Simulation summary

Q: What does r2SCAN meta-GGA give for Fe4NbY (F-43m, No. 216)?
A: The μ_Y is -0.37 μ_B, the μ_Nb is -1.32 μ_B and the μ_Fe is 2.56 μ_B.

Q: What does r2SCAN+rVV10 give for YPSe2S2 (P-1, No. 2)?
A: The energy above hull (E_hull) is 22 meV atom⁻¹, the cohesive energy is 4.33 eV per atom and the density is 3.66 g/cm^3.

Q: What does r2SCAN meta-GGA give for RbLuBeF6 (P21/m)?
A: The formation enthalpy is -3.86 eV per atom.

Q: What does r2SCAN meta-GGA give for Y3Ru3Zn (Cmcm)?
A: The R(450 nm) is 53 %, the R(550 nm) is 56 %, the R(633 nm) is 58 % and the R(650 nm) is 58 %.

Task: estimate the r2SCAN meta-GGA result for Ba2Ag5Ga5 (Amm2).
Answer: Drude plasma frequency 2.95 eV, root mean square (RMS) electron velocity on the Fermi surface 4.67 ×10⁵ m/s, figure of merit ρ0λ 28.6 ×10⁻¹⁶ Ω m², plasma frequency along the direction where it is lowest 2.67 eV, ωp,max 3.26 eV and ρλ along the most favorable axis 25.8 ×10⁻¹⁶ Ω m²

Task: estimate the r2SCAN meta-GGA result for Ga2Pt2Ca3 (Pbcm, No. 57).
Answer: PDOS(EF) of calcium 3d orbitals per eV per atom of Ca 0.22, PDOS(EF) of platinum 5d orbitals per eV per atom of Pt 0.15, PDOS(EF) of gallium 4s orbitals per eV per atom of Ga 0.022 and PDOS(EF) of gallium 4p orbitals per eV per atom of Ga 0.62

Task: estimate the r2SCAN meta-GGA result for Y2Ru2Ir3B4 (Fmmm).
Answer: DOS at EF with SOC 0.54 per eV per atom and binding energy per atom relative to free atoms (SOC included) 6.60 eV per atom

Q: What does r2SCAN+U give for NpRb2CsF8 (I-4m2, No. 119)?
A: The depth of the opposite-spin VBM below the overall VBM is 1.03 eV and the E_CBM(opposite spin) − E_CBM is 1.32 eV.

Task: estimate the r2SCAN+U result for NpKRb2Cl6 (P21/c, No. 14).
Answer: mean net atomic charge of Rb from Bader analysis 0.88 e, mean net atomic charge of K from Bader analysis 0.86 e, mean net atomic charge of Np from Bader analysis 2.11 e and mean net atomic charge of Cl from Bader analysis -0.79 e

Task: estimate the r2SCAN+rVV10 result for RbCs3OCl2 (Immm, No. 71).
Answer: theoretical minimum direct band gap 0.77 eV

Q: What does r2SCAN meta-GGA give for In3PtSr3Ge2 (P-62m, No. 189)?
A: The Drude plasma frequency is 2.86 eV, the root mean square (RMS) electron velocity on the Fermi surface is 4.89 ×10⁵ m/s, the figure of merit ρ0λ is 32.4 ×10⁻¹⁶ Ω m², the plasma frequency along the direction where it is lowest is 2.47 eV, the ωp,max is 3.03 eV and the ρλ along the most favorable axis is 29.4 ×10⁻¹⁶ Ω m².

Task: estimate the r2SCAN meta-GGA result for NiY4Sb (P21/m, No. 11).
Answer: first-neighbor distance r(Y–Ni) 2.60 Å and first-neighbor distance r(Y–Sb) 3.11 Å